Calculated properties

## Ta2NbCN2 [#156]
AM05 results
near-Fermi-level density of states (DOS, window half-width ≈ 0.4 eV): 0.390 states/eV per atom